Calculated properties

Mn2VB4 (P1) by DFT (PBEsol) -> density of states N(E) averaged over approximately EF ± 0.4 eV 0.598 states/eV per atom, spin polarization ratio near the Fermi energy 11.21 %, maximum local spin moment 1.554 Bohr magnetons, energy of mixing ΔE_mix (reference states: Mn3B4 and V3B4, both in space group Immm) 7.106 meV/atom
Y3ScO6 (R-3), substitutional zinc impurity at the scandium site (Zn_Sc) (site 1 of 2), 1 out of 4 by HSE06 hybrid DFT (remark: doubtful: it includes the strain energy of another functional's geometry) -> substitution energy 8.30 eV
Zr2N (P-3m1) by r2SCAN+SOC -> density of states N(E) averaged over approximately EF ± 0.4 eV 0.722 states/eV per atom
BaIrAs2 (Cmcm), (001)-oriented surface, 11.3 Å thick by HSE06 hybrid DFT -> calculated bandgap 0.00 eV
alpha-NiS, (10-10)-oriented surface, 5.9 Å thick by r2SCAN meta-GGA -> mean NN distance 2.301 angstrom, film thickness measured between the outermost atomic centers 4.746 angstrom, minimum interatomic distance 2.283 angstrom
SrVCoP2 (I-4m2), (100)-oriented surface, 5.7 Å thick by WC -> density of states N(E) averaged over approximately EF ± 0.2 eV 0.624 states/eV per atom, spin polarization ratio near the Fermi energy 36.25 %, maximum local spin moment 2.063 Bohr magnetons
Sc2MoO6 (P4_2/mnm) by DD-r2SCANH -> calculated max. energy gap near EF 3.470 eV, calculated electronic gap between occupied and empty levels 3.470 eV
MgCu2Zn4 (I4/mmm), (101)-oriented surface, 7.7 Å thick by r2SCAN meta-GGA -> E_vac − EF 4.48 eV
Z-phase TaCrN (P4/nmm), (100) surface, 6.0 Å film by r2SCAN meta-GGA -> density of states N(E) averaged over approximately EF ± 0.2 eV 0.710 states/eV per atom
Ca2Ir4ZnGa3 (P-4m2), neutral zinc-on-calcium antisite (Zn_Ca), 30-atom supercell by HSE06 hybrid DFT -> density of states N(E) averaged over approximately EF ± 0.4 eV 0.302 states/eV per atom
Ag2PbTe3 (Cm) by DFT (PBEsol) -> density of states N(E) averaged over approximately EF ± 0.4 eV 0.481 states/eV per atom
Fe5Pt4Ni4 (P-1) by r2SCAN meta-GGA -> density of states N(E) averaged over approximately EF ± 0.4 eV 0.751 states/eV per atom, spin polarization ratio near the Fermi energy -65.78 %, maximum local spin moment 3.223 Bohr magnetons
Zn5S4Se (I-4m2) by PBEsol+D3(BJ) -> calculated bandgap 2.03 eV
Sc6ZnTe2 (P-62m), substitutional titanium impurity at the scandium site (Ti_Sc) (12-fold site), 1 out of 18 by r2SCAN meta-GGA -> density of states N(E) averaged over approximately EF ± 0.4 eV 1.016 states/eV per atom
SnPt3S8 (P2/m), 2D sheet, 1 monolayer by r2SCAN meta-GGA -> CBM depth below vacuum 4.72 eV
NbAuAl (P-6m2), Zn substituting for Al, 1 in 12 by DFT (PBEsol) -> substitution energy 0.54 eV